Simulation summary

Q: What does DFT-r2SCAN give for YCuSnSe2S (space group Cc)?
A: The minimum first-shell distance around Cu is 2.304 Å and the distance from copper to the furthest atom in its first coordination sphere is 2.622 Å.